Ba$_3$Al$_2$MoO$_9$ (P$\bar{3}$m1, No. 164)
functional: mTASK
computed VBM–CBM gap: 2.65 eV